Simulation summary

HSE06 run on HgZn2CoMg2 (C2/m) (remark: without LO-TO splitting) finished: maximum zone-center phonon frequency (no LO-TO splitting) = 281 cm^-1
r2SCAN run on K2GaAlO4 (I-4) (remark: without LO-TO splitting) finished: maximum zone-center phonon frequency (no LO-TO splitting) = 823 cm^-1